Q: What does r2SCAN give for a Ga atom (with a share of the trapped electrons; neighbours O at 1.85, 1.89 and 1.90 Å; nearest metal In at 2.67 Å; 5.32 Å from the defect) at interstitial H (charge -1; as a hydroxyl; nearest metals Ga at 2.4 Å, In at 2.4 Å, In at 2.7 Å, Ga at 2.9 Å and In at 2.9 Å) in amorphous In-Ga-Zn oxide (In:Ga:Zn = 5:1:3) (remark: such values missed their lab check; a learned potential made the glass; the structure isn't a minimum in HSE06; metals trap two of the electrons, and in HSE06 such forms are almost never as stable as charge +1; includes a lasting rearrangement of the glass)?
A: The gallium-71 quadrupolar coupling C_Q is 22.5 MHz and the quadrupolar asymmetry is 0.43.

Q: What does r²SCAN+rVV10 give for monoclinic HfO2 (P21/c) with uncompensated O vacancies on 1.56% of O sites (clamped to the polar phase's (111) plane at +2% biaxial strain, in its own lowest orientation, Hf32O63 cell)?
A: The mean Bader net atomic charge on hafnium is 2.68 e and the mean Bader net atomic charge on oxygen is -1.36 e.

Q: What does r2SCAN give for the Te–F complex (Te_Si–F_i) in diamond cubic silicon (in its lowest form at each charge)?
A: The minimum principal component of the elastic dipole tensor, charge state +1, Fermi level at the valence band maximum (positive for expansion) is 13.1 eV, the middle eigenvalue of the elastic dipole tensor, charge state +1, E_F at the valence band maximum (positive for lattice expansion) is 13.1 eV and the maximum eigenvalue of the elastic dipole tensor P_ij for q = +1 and E_F = E_VBM (positive = expansive) is 14.0 eV.

Task: estimate the HSE06 result for a Ge atom occupying an Al lattice site (Ge_Al) in α-aluminum oxide (R-3c, No. 167) (in its lowest form at each charge) (remark: not checked against measurements).
Answer: relaxation volume in charge state -1 with the Fermi level at the valence band maximum 12.4 Å³, defect relaxation volume in charge state -1 at E_F = E_CBM 4.2 Å³, strain derivative of the defect formation energy, dE_f/dε, for biaxial tension in the (001) plane, q = -1, E_F at the VBM -474 meV/% and rate of change of formation energy with axial tensile strain, stress applied along [100] only, charge -1, electron chemical potential at the valence band maximum -166 meV/%